Simulation summary

[r²SCANh] triclinic CaGe2O5 in P-1: calculated band gap = 4.50 eV
[hybrid DFT (HSE06)] orthorhombic PdSeS in P2_12_12_1: calculated band gap = 0.83 eV [experimental value: PdSeS (PdS2 type): band gap = 0.65 eV]